Within RPBE//rev-vdW-DF2, the reaction Al(iPr-amd)I* → AlI* + iPr-amd* on Al/Ni-terminated NiAl(110) (iPr-amd: N,N'-diisopropylacetamidinate) (remark: this method puts whole depositions too far uphill; a bond is so stretched that an adsorbate may be little more than its pieces) is found to have a reaction energy for separately adsorbed reactants and products of 0.99 eV.
Within DFT-r2SCAN, an O atom (bonded to 2 In and 2 Ga; 3.98 Å from the defect) at interstitial H (charge -1; as H on metal; nearest metals Ga at 1.6 Å, In at 2.1 Å, In at 2.7 Å, Zn at 3.3 Å and In at 3.4 Å) in amorphous InGaZnO₄ (remark: not checked against measurements; a learned potential made the glass; usually not the lowest form at this charge; without the cell's charged background, about 0.2 eV higher per unit of positive charge; with the core hole its sign may differ) is found to have an initial-state O 1s core-level binding energy shift relative to the O average in the defect-free film of -0.13 eV and an initial-state O 1s core-level shift (CLS) from the same atom's binding energy in the pristine structure of 0.07 eV.